First-principles data

Formula  Space group  Case  Functional  Result
triclinic AgNiSO4F  P-1  V_O^{×} center (site 2 of 4), 32 atoms per supercell  PBEsol+DMFT  largest lasting moment of a d shell in the paramagnet 1.911 μB; largest instantaneous moment of a d shell 1.935 μB
SrHOI  Pnma  (110) surface, 9.2 Å film  r2SCAN  calculated band gap 4.08 eV